First-principles data

ordered In₀.₅Al₀.₅P in P-4m2, hafnium at the aluminum position / HSE06 hybrid DFT / distance from the Hf atom to its nearest neighbour, P (charge +1) 2.52 Å / displacement of the Hf atom from the lattice site (charge +1) 0.01 Å / distance from the Hf atom to its nearest neighbour, P (charge 0) 2.53 Å / displacement of the Hf atom from the lattice site (charge 0) 0.01 Å